| Formula | Space group | Functional | Remark | Highest zone-center phonon [cm⁻¹] |
|---|---|---|---|---|
| Hf4AuZn | C2/m, monoclinic | PET-OMat-S (machine-learned potential) | without LO-TO splitting | 168 |